Q: What does phonons at Γ and the response to a field (r2SCAN) give for InGeSbO6 [P42nm] (temperature: 300, bands: hse06, carriers: holes, doping: 19)?
A: The low-frequency dielectric constant used as input to AMSET is 12.6 and the effective polar optical phonon energy is 69 meV.

Task: estimate the phonons at Γ and the response to a field (r2SCAN) result for InTiTaO6 [Pc] (temperature: 300, bands: hse06, carriers: holes, doping: 19).
Answer: low-frequency dielectric constant used as input to AMSET 55.7 and effective polar optical phonon energy 62 meV

Task: estimate the phonons at Γ and the response to a field (r2SCAN+rVV10) result for β-MgH2 [Pa-3] (temperature: 300, carriers: holes, doping: 19).
Answer: low-frequency dielectric constant used as input to AMSET 23.1 and effective polar optical phonon energy 75 meV

Task: estimate the phonons at Γ and the response to a field (r2SCAN) result for kesterite Cu2ZnSiS4 [I-4] (temperature: 300, bands: hse06, carriers: holes, doping: 19).
Answer: low-frequency dielectric constant used as input to AMSET 8.9 and effective polar optical phonon energy 41 meV

Task: estimate the phonons at Γ and the response to a field (r2SCAN) result for defect chalcopyrite ZnIn2Se4 (temperature: 300, bands: hse06, carriers: holes, doping: 19).
Answer: low-frequency dielectric constant used as input to AMSET 10.1 and effective polar optical phonon energy 25 meV

Task: estimate the phonons at Γ and the response to a field (r2SCAN) result for La3InAl2H18 [P-3] (temperature: 300, bands: hse06, carriers: holes, doping: 19).
Answer: low-frequency dielectric constant used as input to AMSET 19.1 and effective polar optical phonon energy 82 meV

Q: What does phonons at Γ and the response to a field (r2SCAN+rVV10) give for ordered Sn0.5Ge0.5P2 [Pnma] (temperature: 300, bands: hse06, carriers: holes, doping: 19)?
A: The low-frequency dielectric constant used as input to AMSET is 10.5 and the effective polar optical phonon energy is 33 meV.

Q: What does phonons at Γ and the response to a field (r2SCAN) give for CuZn2GaS4 [I-4] (temperature: 300, bands: hse06, carriers: holes, doping: 19)?
A: The low-frequency dielectric constant used as input to AMSET is 9.0 and the effective polar optical phonon energy is 40 meV.